DFT results

titanium (Ti), (10-10)-oriented slab, approximately 11 Å thick, with Al on the outermost Ti sites
functional: WC
calculated band gap: 0.00 eV

ordered Si0.875Ge0.125 (Cm, monoclinic)
functional: r²SCAN
calculated band gap: 0.57 eV

titanium orthosilicate (TiSiO4) (Cmmm, orthorhombic), (010) face, film thickness 9.4 Å
functional: GGA-PBEsol
calculated band gap: 0.58 eV

MoWN (Imma, orthorhombic), (110) face, film thickness 7.4 Å
functional: GGA-PBEsol
calculated band gap: 0.00 eV

ordered Sn0.25Si0.75 (R3m, rhombohedral)
functional: r²SCAN
calculated band gap: 0.36 eV

Ga2AsBi (R3m, rhombohedral), (11-20) face, film thickness 10.5 Å
functional: revPBE
calculated band gap: 0.43 eV

ordered Hf0.5Zr0.5O2 (P-42_1m, tetragonal), (001) face, film thickness 12.9 Å
functional: HSE06@PBE
calculated band gap: 5.52 eV

MgCdIn4S8 (F-43m)
functional: LAK
calculated band gap: 2.60 eV

CdHgSe2 (P3m1), (11-20) surface, 8.7 Å film
functional: HSE
calculated band gap: 1.93 eV

Ba4Sr, (100) film, about 11 Å thick ({210} on the underlying cubic axes), with La for the outermost Ba
functional: PW91
calculated band gap: 0.00 eV

Bi3SbTe6 (Cm, monoclinic)
functional: HSE06@PBE
calculated band gap: 0.67 eV

LiAgS (Cmcm, orthorhombic)
functional: PBE0@PBE
calculated band gap: 3.01 eV